Simulation summary

When wurtzite-structure GaN with 4.17% of its cation sites occupied by Cr (zero pressure, one Ga<sub>46</sub>Cr<sub>2</sub>N<sub>48</sub> SQS) is calculated with DFT (r2SCAN) (remark: not checked against measurements; the gap is narrow, which makes responses unsure), the electromechanical coupling coefficient k_t² is 1.7 %.